Calculated properties

Compound  Symmetry  System  Method  Remark  Result
Y₂NiP  No. 38  (110) surface, 8.3 Å film  PBEsol  -  DOS within ~0.2 eV of EF 0.655 states/eV per atom
Y₂Ni₃  No. 64  -  PBEsol  -  DOS within ~0.2 eV of EF 0.725 states/eV per atom; arithmetic mean of the Voigt and Reuss shear moduli 29.69 GPa; E_Hill 81.73 GPa; Poisson's ratio (Voigt–Reuss–Hill average) 0.376; longitudinal sound speed in the polycrystalline material 4.635 km s⁻¹; polycrystalline shear wave velocity 2.063 km s⁻¹
Ta₄Mo  No. 87  (100) surface, 18.2 Å film  OFR2  -  DOS within ~0.2 eV of EF 1.012 states/eV per atom
Y₃CuAl₅  -  slab model of the (10-10) surface, about 12 Å thick (on the ordered crystal's own axes), with La for the outermost Y  HSE06  -  DOS within ~0.2 eV of EF 0.433 states/eV per atom
Sc₄AsSe₄  No. 87  (001) surface, 8.1 Å film  r2SCAN  -  DOS within ~0.2 eV of EF 0.356 states/eV per atom
SrCuGa₂Al  No. 119  (100) surface, 6.3 Å film  r2SCAN  doubtful  DOS within ~0.2 eV of EF 0.447 states/eV per atom
Sc₄AgCu₂Ga  No. 166  -  HSE06  -  DOS within ~0.2 eV of EF 0.550 states/eV per atom
TaNiGa  -  (110) film, about 12 Å thick  r2SCAN  -  DOS within ~0.2 eV of EF 0.572 states/eV per atom
RuCuGa2  P4/mmm  (110) surface, 8.8 Å film  HSE06  -  DOS within ~0.2 eV of EF 0.267 states/eV per atom
Ti₃Ru  No. 71  -  SG4  -  DOS within ~0.2 eV of EF 1.115 states/eV per atom; Fermi-surface average of vF 2.602 10⁵ m/s
CaRhIrSn₂  No. 129  (100) surface, 8.8 Å film  PBEsol  -  DOS within ~0.2 eV of EF 0.517 states/eV per atom
LaRuIrP₂  No. 129  (100) surface, 8.4 Å film  HSE06  -  DOS within ~0.2 eV of EF 0.418 states/eV per atom
RhCo3Pt  -  (11-20) film, about 8 Å thick, with Ir for the outermost Rh  HISS  -  DOS within ~0.2 eV of EF 0.199 states/eV per atom; spin polarisation in the vicinity of the Fermi level 24.50 %; largest on-site spin moment 2.344 μB
Ba₄Sr₂Ca₃  No. 12  (010) surface, 7.0 Å film  HSE06  -  DOS within ~0.2 eV of EF 1.398 states/eV per atom
Ti₅Zn₄Al  No. 123  (110) surface, 4.0 Å film  r2SCAN  -  DOS within ~0.2 eV of EF 0.585 states/eV per atom; spin polarisation in the vicinity of the Fermi level -19.68 %; largest on-site spin moment 1.023 μB
PuRh₃  No. 221  (111) surface, 6.8 Å film  PBEsol  -  DOS within ~0.2 eV of EF 4.137 states/eV per atom
NbPt₂Pd₆  No. 12  -  PBEsol  -  DOS within ~0.2 eV of EF 0.855 states/eV per atom
L12 Pt₃Sn  -  (111) surface, 4.6 Å film  WC  -  DOS within ~0.2 eV of EF 1.040 states/eV per atom
La₃Pt₂NiZnSn₂  No. 38  (010) surface, 19.4 Å film  HSEsol  -  DOS within ~0.2 eV of EF 0.530 states/eV per atom
ZrPtZnIn  -  slab model of the (110) surface, about 9 Å thick, with Sn for the outermost In  PBEsol  doubtful  DOS within ~0.2 eV of EF 0.241 states/eV per atom
Au7In6Sb2  P-3m1  (10-10) surface, 7.9 Å film  SOGGA  -  DOS within ~0.2 eV of EF 0.317 states/eV per atom
CaAgCuSi₂  -  slab model of the (100) surface, about 8 Å thick, with Cd for the outermost Ag  r2SCAN  -  DOS within ~0.2 eV of EF 0.323 states/eV per atom
Ti₃Co₂Cu₃  No. 189  (10-10) surface, 11.2 Å film  r2SCAN+rVV10  -  DOS within ~0.2 eV of EF 0.833 states/eV per atom
BaFe₂H₆  No. 191  (10-11) surface, 9.2 Å film  r2SCAN  -  DOS within ~0.2 eV of EF 0.131 states/eV per atom; spin polarisation in the vicinity of the Fermi level -1.01 %; largest on-site spin moment 2.670 μB
CoAg₂Cu₃  No. 164  (10-10) surface, 9.2 Å film  PBEsol+SOC  -  DOS within ~0.2 eV of EF 0.612 states/eV per atom; largest on-site spin moment 1.665 μB; magnitude of the largest atomic orbital magnetic moment 0.109 μB
ZnAl  No. 123  -  HSE06  -  DOS within ~0.2 eV of EF 0.270 states/eV per atom; Fermi-surface average of vF 17.02 10⁵ m/s
PdNi₂P  -  slab model of the (010) surface, about 8 Å thick (on the ordered crystal's own axes), with Li for the outermost Pd  HSE06  -  DOS within ~0.2 eV of EF 0.276 states/eV per atom
Sc₂PtSn  -  slab model of the (110) surface, about 9 Å thick (on the ordered crystal's own axes)  MS-B86bl  -  DOS within ~0.2 eV of EF 0.365 states/eV per atom
MoCr₈  -  slab model of the (101) surface, about 8 Å thick ({310} on the underlying cubic axes), with V for the outermost Cr  r2SCAN  -  DOS within ~0.2 eV of EF 0.810 states/eV per atom
Sr₂AuAl  No. 160  (11-20) surface, 9.0 Å film  r2SCAN+SOC  -  DOS within ~0.2 eV of EF 0.886 states/eV per atom
Co₂Cu₂Al  No. 139  (101) surface, 8.2 Å film  LDA  -  DOS within ~0.2 eV of EF 1.093 states/eV per atom; spin polarisation in the vicinity of the Fermi level -57.30 %; largest on-site spin moment 1.391 μB
K2Pd2CoS4  Fmmm  (110) surface, 7.9 Å film  PBEsol  -  DOS within ~0.2 eV of EF 0.584 states/eV per atom; spin polarisation in the vicinity of the Fermi level -87.58 %; largest on-site spin moment 1.444 μB